Computed values

compound  symmetry  system  theory  remark  result  measured
hexagonal NiPd5  P-6m2  -  DFT (r2SCAN)  -  energy of formation 0.0 eV/atom  -
triclinic Cu3HfO5  P-1  -  DFT (r2SCAN)  -  largest atomic moment 0.60 μB; magnetisation 0.00 T; lead of parallel spins over the best other order -42 meV per magnetic atom  -
monoclinic SrCuMoN3  P2_1/c  without spin polarization  DFT (r2SCAN)  -  energy of formation -0.6 eV/atom  -
monoclinic LaAg5In2  P2_1/m  -  DFT (r2SCAN)  -  density 8.99 g/cm³; energy above competing phases 35 meV/atom; cohesive energy 3.11 eV/atom; states at Fermi level 0.31 per eV per atom  -
Rh2O3  R-3c  no spin  DFT (r2SCAN)  -  energy of formation -0.9 eV/atom  Rh2O3 (phase not stated): formation enthalpy -91.5 kcal/mol (298 K)
CoTa2S6  P21/m  -  r2SCAN+rVV10  -  density 6.03 g/cm³; energy above competing phases -1 meV/atom; cohesive energy 5.44 eV/atom  -
orthorhombic CaBi2TeSe3  Pnma  -  DFT (r2SCAN)  -  volume 30 Å³/atom  -
triclinic Mn7OF18  P-1  -  r2SCAN+U+rVV10  -  density 2.42 g/cm³; energy above competing phases 187 meV/atom  -
monoclinic Bi2RuO5  C2/c  -  r2SCAN+rVV10  -  largest atomic moment 1.02 μB; magnetisation 0.00 T; lead of parallel spins over the best other order -7 meV per magnetic atom  -
monoclinic NiAuSn2Bi4  C2/m  -  r2SCAN+rVV10  -  energy of formation -0.1 eV/atom  -
monoclinic Zn2MnWS6  Pc  -  r2SCAN+rVV10  -  volume 20 Å³/atom  -
Bi2Ni2O5  P-1  -  r2SCAN+U+rVV10  -  largest atomic moment 1.66 μB; magnetisation 0.00 T; lead of parallel spins over the best other order -9 meV per magnetic atom  -
monoclinic CuCdO2  C2/m  -  PBEsol with ACBN0's U's  -  theoretical band gap by ACBN0 1.13 eV  -
orthorhombic Mo2O5  Pmmn  -  r2SCAN+U  -  largest atomic moment 0.40 μB; magnetisation 0.00 T; lead of parallel spins over the best other order -121 meV per magnetic atom  -
Zn2BeIn4Te9  C2  -  r2SCAN+rVV10  -  shear modulus 19 GPa; Young's modulus 47 GPa  -
monoclinic La2Co4Cu5Ag  C2/m  -  DFT (r2SCAN)  the magnetic order is undecided  largest atomic moment 1.87 μB; magnetisation 0.35 T; size of the spin polarisation at Fermi level 23 %; lead of parallel spins over the best other order 1 meV per magnetic atom  -
orthorhombic GaTi3O6  Pna2_1  -  r2SCAN+U  -  largest atomic moment 0.69 μB; magnetisation 0.00 T; lead of parallel spins over the best other order -11 meV per magnetic atom  -
Ba2Ge2Bi  P21/m  -  DFT (r2SCAN)  -  energy of formation -0.8 eV/atom  -
AlTiNS2  P-3m1  -  PET-MAD, harmonic, on a structure that the potential relaxed and DFT didn't  -  lowest optical phonon at Γ (negative if imaginary) by a learned potential 4 cm⁻¹; highest phonon at Γ without the LO shift by a learned potential 803 cm⁻¹; lowest phonon among the waves that double the cell (negative if imaginary) by a learned potential 2 cm⁻¹; most imaginary phonon (negative, or 0 if there is none) by a learned potential 0 cm⁻¹; top of the phonon spectrum by a learned potential 803 cm⁻¹; mean phonon frequency by a learned potential 337 cm⁻¹  -
trigonal Bi  P-3c1  -  r2SCAN+rVV10  -  net moment 0.0 μB/atom  -
cubic Sr8ON4  F-43m  -  r2SCAN+rVV10  -  bulk modulus 46 GPa  -
rhombohedral Mg2V2Rh5Al  R-3m  (11-20) surface plane  DFT (r2SCAN)  -  work function 4.3 eV  -
PtSi2P4  Pca21  -  r2SCAN+rVV10  -  density 4.77 g/cm³; energy above competing phases 127 meV/atom; cohesive energy 4.59 eV/atom  -
GaSiO2  P1  -  DFT (r2SCAN)  -  density 3.36 g/cm³; energy above competing phases 60 meV/atom; cohesive energy 5.50 eV/atom; states at Fermi level 0.08 per eV per atom  -